We ran MACE-MPA-0 (machine-learned potential) on stannite Cu2CdGeSe4 [I-42m] and found that its V/N is 24.0 A^3/atom.